Simulation summary

RPBE//r²SCAN+rVV10 predicts that the reaction O-SiH3* + OH → O-SiH2(OH)* + H (ligand's substitution by a radical; following O-H* + SiH3(NiPr2) → O-SiH3* + HNiPr2; the grafted Si is bonded to one O of the surface) on α-cristobalite SiO2(101) with a single-silanol surface concentration of 4.9 × 10¹⁴ cm⁻² (1.63 nm² cell) (remark: not checked against measurements; no saddle was found) has an overall E_a (max. rise from any state to a later state, incl. desorption) of 0.00 eV.